First-principles data

La10Sn3P3 (space group P-62m) was studied in r2SCAN, where its R at λ = 450 nm equals 43 %, its R at λ = 550 nm equals 43 %, its R at λ = 633 nm equals 46 % and its R at λ = 650 nm equals 47 %.
MgPd7As2Te2 (space group I4/mmm) was studied in r2SCAN, where its R at λ = 450 nm equals 61 %, its R at λ = 550 nm equals 67 %, its R at λ = 633 nm equals 68 % and its R at λ = 650 nm equals 68 %.
Within r2SCAN, β-FeB is found to have a R at λ = 450 nm of 49 %, a R at λ = 550 nm of 54 %, a R at λ = 633 nm of 57 % and a R at λ = 650 nm of 56 %.
Within r2SCAN, Ca2AlSn (space group P2_1/m) is found to have a R at λ = 450 nm of 45 %, a R at λ = 550 nm of 45 %, a R at λ = 633 nm of 47 % and a R at λ = 650 nm of 48 %.
Within r2SCAN, Nb12RuAl3 (space group Pmmm) is found to have a R at λ = 450 nm of 59 %, a R at λ = 550 nm of 64 %, a R at λ = 633 nm of 65 % and a R at λ = 650 nm of 66 %.
Within r2SCAN, Y2AuGe3 (space group Fmmm) is found to have a R at λ = 450 nm of 50 %, a R at λ = 550 nm of 57 %, a R at λ = 633 nm of 54 % and a R at λ = 650 nm of 54 %.
IrZnIn (space group Pmmm) was studied in r2SCAN, where its R at λ = 450 nm equals 29 %, its R at λ = 550 nm equals 40 %, its R at λ = 633 nm equals 54 % and its R at λ = 650 nm equals 56 %.
Within r2SCAN, Zr3ZnGa3 (space group C2/m) is found to have a R at λ = 450 nm of 43 %, a R at λ = 550 nm of 45 %, a R at λ = 633 nm of 49 % and a R at λ = 650 nm of 49 %.
Within r2SCAN, NbCuGa (space group P2_1/m) is found to have a R at λ = 450 nm of 52 %, a R at λ = 550 nm of 51 %, a R at λ = 633 nm of 52 % and a R at λ = 650 nm of 52 %.
Ti5VZn2 (space group I4/mmm) was studied in r2SCAN, where its R at λ = 450 nm equals 50 %, its R at λ = 550 nm equals 52 %, its R at λ = 633 nm equals 53 % and its R at λ = 650 nm equals 53 %.
NiSbTe3 (space group C2/m) was studied in r2SCAN+rVV10, where its R at λ = 450 nm equals 57 %, its R at λ = 550 nm equals 57 %, its R at λ = 633 nm equals 57 % and its R at λ = 650 nm equals 57 %.
Within r2SCAN, Y4PdSe2S (space group P2/m) is found to have a R at λ = 450 nm of 31 %, a R at λ = 550 nm of 29 %, a R at λ = 633 nm of 34 % and a R at λ = 650 nm of 35 %.
Within r2SCAN, MgPd3Ag (space group C2/c) is found to have a R at λ = 450 nm of 53 %, a R at λ = 550 nm of 57 %, a R at λ = 633 nm of 60 % and a R at λ = 650 nm of 60 %.
YScAl6 (space group P-6m2) was studied in r2SCAN, where its R at λ = 450 nm equals 61 %, its R at λ = 550 nm equals 58 %, its R at λ = 633 nm equals 59 % and its R at λ = 650 nm equals 59 %.
Ba3Zn2Ga2 (space group C2/m) was studied in r2SCAN, where its R at λ = 450 nm equals 43 %, its R at λ = 550 nm equals 48 %, its R at λ = 633 nm equals 55 % and its R at λ = 650 nm equals 56 %.
TaNiRuPt (space group Pmmm) was studied in r2SCAN, where its R at λ = 450 nm equals 62 %, its R at λ = 550 nm equals 62 %, its R at λ = 633 nm equals 62 % and its R at λ = 650 nm equals 62 %.